the gas-phase reaction [NiCl2]2 → 2 NiCl2; ωB97M-V//PBE0-D3(BJ) (remark: not checked against measurements; spin-contaminated; a ground state's spin is unsure); ΔH_diss(298 K): 129.8 kJ/mol; reaction free energy at 298 K and 1 bar: 86 kJ/mol; reaction free energy at 500 K and 1 bar: 55 kJ/mol; reaction free energy at 700 K and 1 bar: 25 kJ/mol
the gas-phase reaction [InMe2I]2 → 2 InMe2I; ωB97M(2)//PBE0-D3(BJ); ΔH_diss(298 K): 115.0 kJ/mol
the gas-phase reaction [GaEtCl2]2 → 2 GaEtCl2; PBE0-D3(BJ); ΔH_diss(298 K): 108.2 kJ/mol; entropy of reaction at 298 K and 1 bar: 199 J/(mol K)
gas-phase reaction Al2(N(CH3)2)6 → 2 Al(N(CH3)2)3; r²SCAN-D4//PBE0-D3(BJ) (remark: not checked against measurements); dissociation enthalpy ΔH_diss at 298 K: 194.8 kJ/mol
the gas-phase reaction Cu2(iPr-amd)2 → 2 Cu(iPr-amd), iPr-amd: N,N'-diisopropylacetamidinate; RPBE//PBE0-D3(BJ) (remark: not checked against measurements); dissociation enthalpy ΔH_diss at 298 K: 326.9 kJ/mol
gas-phase reaction [GaCl2I]2 → 2 GaCl2I; CCSD(T)//PBE0-D3(BJ); ΔH_diss(298 K): 91.1 kJ/mol
gas-phase reaction [V(NEtMe)4]2 → 2 V(NEtMe)4; ωB97M-V//PBE0-D3(BJ) (remark: not checked against measurements; spin-contaminated; a ground state's spin is unsure; the dimer is a loose pair); ΔH_diss(298 K): 23.1 kJ/mol; reaction free energy at 298 K and 1 bar: -44 kJ/mol; reaction free energy at 500 K and 1 bar: -91 kJ/mol; reaction free energy at 700 K and 1 bar: -138 kJ/mol
gas-phase reaction [InH2(NMe2)]2 → 2 InH2(NMe2); CCSD(T)//PBE0-D3(BJ) (remark: not checked against measurements); ΔH_diss(298 K): 206.9 kJ/mol